Calculated properties

With optPBE-vdW, we obtain for CdHg2ZnS4 [P3m1] a K0 of 53 GPa. Calculations on HfCoC2 [P4/nmm, No. 129] with MACE-MPA-0 (machine-learned potential) yield a K0 of 250 GPa. With r2SCAN meta-GGA, we obtain for MnFe2Pb3 [Cmmm, No. 65] a crystal density of 10.24 g/cm³, an avg. NN distance rNN of 2.793 Å, an a-axis lattice constant of 5.511 Å, a b-axis lattice constant of 9.733 Å, a unit-cell parameter c of 4.764 Å and a ⟨dNN⟩ (Pb site, 6-fold coordination) of 2.843 Å. With DFT-LDA, we obtain for MnCoSe2 [P-4m2, No. 115] (remark: doubtful) a density of states within about 0.2 eV of the Fermi energy of 1.062 states/eV per atom, an avg. Fermi velocity vF of 1.552 10⁵ m/s, a spin polarization near the Fermi level of -22.84 % and a maximum local spin moment of 2.330 μ_B. Calculations on As4SnS8 [F-43m] (at 4.5 GPa) with r2SCAN meta-GGA (remark: doubtful) yield an effective mass of electrons of 0.36 m_0. Calculations on Cd2SnPbP3Sb [P1, No. 1] with MACE-MPA-0 (machine-learned potential) yield an enthalpy of formation of 0.02 eV per atom. Calculations on Cr3AlN2 [P63/mmc] (on the lattice of Ti3AlN2) with SevenNet-l3i5 (machine-learned potential) yield a C44 of 22.69 GPa, a ν_VRH of 0.389, a longitudinal sound velocity vl (polycrystalline) of 6.329 km s⁻¹, a polycrystalline transverse sound velocity of 2.698 km s⁻¹ and a Debye temperature from elastic constants of 396.7 K. With DFT-LDA, we obtain for WN [Pnma, No. 62] (remark: doubtful: it includes the strain energy of another functional's geometry) an enthalpy of formation of -0.64 eV per atom. Experimentally, WN (phase not stated) has a formation enthalpy of -24 kJ/mol, or -0.124 eV/atom. With HSE06 hybrid DFT, we obtain for Cs2Hg2Br2I3Cl [Pm, No. 6] (uniaxial strain ∥ [001]: -1.6%) (remark: doubtful: it relaxed to a cell whose proportions differ from the given one's by over 8%) an average volume per atom of 48.4 A^3/atom. Calculations on Sb2SO6 [Ccce, No. 68] with Hartree-Fock yield a calculated direct band gap of 9.349 eV. With rev-vdW-DF2, we obtain for In3GaSe3S [R3m, No. 160] (under +1.2% shear between [11-20] and [0001]) (remark: doubtful: the gap is so narrow that the bands may be inverted) a hole conductivity effective mass (directional harmonic mean) of 0.096 m_0. Calculations on Ta9Cu [Cmmm, No. 65] (using the V9Cu cell parameters) with r2SCAN meta-GGA yield an avg. NN distance rNN of 2.488 Å and a ⟨dNN⟩ (Ta site, 14-fold coordination) of 2.760 Å.